{"formula": "MoIr₂CuAl₄", "sg": "P4mm, #99", "xc": "r2SCAN+D3(BJ)", "formation energy [eV per atom]": -0.59}
{"formula": "Nb₂Al", "sg": "I4/mcm, #140", "xc": "PET-MAD-S 1.6 (machine-learned potential)", "formation energy [eV per atom]": -0.23}
{"formula": "In₆P₃SbAs₂", "sg": "Cm, #8", "xc": "DFT-HSE06", "formation energy [eV per atom]": -0.29}
{"formula": "InB₃N₂Sb₂", "sg": "P4̄m2, #115", "xc": "DFT-r2SCAN", "formation energy [eV per atom]": 0.54}
{"formula": "Nb₄ZnC₂P", "sg": "P6̄m2, #187", "xc": "DFT-HSE06", "formation energy [eV per atom]": -0.74}
{"formula": "InAl₅N₄As₂", "sg": "R3, #146", "xc": "DFT-HSE06", "remark": "doubtful: it includes the strain energy of another functional's geometry", "formation energy [eV per atom]": -0.73}
{"formula": "KMgZnBO3Br2", "sg": "R3", "xc": "DFT-PBEsol", "formation energy [eV per atom]": -2.06}
{"formula": "Sn₂Zn₂SSe₃", "sg": "R3m, #160", "xc": "DFT-PBEsol", "formation energy [eV per atom]": -0.43}
{"formula": "ScAgSe₂", "sg": "P2/m, #10", "xc": "DFT-r2SCAN", "formation energy [eV per atom]": -1.27}
{"formula": "ScWN₃", "sg": "P2₁/m, #11", "xc": "DFT-PBEsol", "formation energy [eV per atom]": -1.05}
{"formula": "defect chalcopyrite MgGa₂Se₄", "xc": "DFT-HSE06", "formation energy [eV per atom]": -0.93}
{"formula": "ZrRuFeSi", "sg": "F4̄3m, #216", "xc": "SevenNet-0 (machine-learned potential)", "formation energy [eV per atom]": -0.55}
{"formula": "AgCuAl₂Se₄", "sg": "I4̄2m, #121", "xc": "r2SCAN+D3(BJ)-ATM", "formation energy [eV per atom]": -0.70}
{"formula": "Zr₂Co₂NiIr", "sg": "C2/m, #12", "xc": "DFT-r2SCAN", "formation energy [eV per atom]": -0.42}
{"formula": "V₂CGe", "sg": "P6₃/mmc, #194", "xc": "SCAN", "remark": "doubtful: it includes the strain energy of another functional's geometry", "formation energy [eV per atom]": -0.55}
{"formula": "Cd₂HgZnTe₃S", "sg": "Pmm2, #25", "xc": "DFT-r2SCAN", "formation energy [eV per atom]": -0.50}
{"formula": "Ni₆SnSb", "sg": "P6̄m2, #187", "xc": "DFT-PBEsol", "formation energy [eV per atom]": -0.20}
{"formula": "Cu2NiGeS4", "sg": "I-4", "xc": "r2SCAN+rVV10", "formation energy [eV per atom]": -0.46}
{"formula": "BaSrMg4", "sg": "F-43m", "xc": "MS0", "formation energy [eV per atom]": -0.09}
{"formula": "CaCuGeSi₂", "sg": "I4mm, #107", "xc": "DFT-HSE06", "remark": "doubtful: it includes the strain energy of another functional's geometry", "formation energy [eV per atom]": -0.19}
{"formula": "NaH₂SI", "sg": "Pmma, #51", "xc": "mBEEF", "formation energy [eV per atom]": -0.70}
{"formula": "TaRh₄Al₅", "sg": "P4/mmm, #123", "xc": "mBEEF", "remark": "doubtful: it includes the strain energy of another functional's geometry", "formation energy [eV per atom]": -1.09}
{"formula": "LaScNiCu", "sg": "Amm2, #38", "xc": "PET-OMat-S (machine-learned potential)", "formation energy [eV per atom]": -0.27}
{"formula": "Zr₃In₂Al", "sg": "P4/mmm, #123", "xc": "OFR2", "formation energy [eV per atom]": -0.43}